transition-state theory on rev-vdW-DF2//r²SCAN+rVV10 predicts that the reaction O-H* + CoCp2 → O-Co(C5H5)* + CpH (CoCp2 = bis(cyclopentadienyl)cobalt) on non-crystalline RuO2 skin on Ru(0001) carrying 3.8 OH groups per nm² (native oxide of ruthenium, modelled) (1.57 nm² supercell, gas pressure 10 Pa) (remark: this method missed its lab check on sticking probabilities; crowded by its periodic images; its electronic state is in doubt; one patch of a glass that a learned potential made; the adsorbed molecule is an ion) has a base-10 logarithm of the unimolecular rate constant from the adsorbed state in s⁻¹ at 250 °C of -5.4. transition-state theory on rev-vdW-DF2//r²SCAN+rVV10 predicts that the reaction [C4H9S]* + TiBr4 → Br* + [C4H9S]TiBr3 at a full inhibitor layer of butanethiol (bound by BuSH → C4H9S* + ½ H2; 6.1 per nm²) on bare copper(111) (1.48 nm² supercell, gas pressure 10 Pa) (remark: not checked against measurements; an inhibitor lifts off the surface, over an unknown barrier; from a constrained structure, not a true saddle; includes a rearrangement of the surface; the top may be a constrained point on the way into the layer; with estimated vibrations) has a base-10 logarithm of the unimolecular rate constant from the adsorbed state in s⁻¹ at 400 °C of -11.9.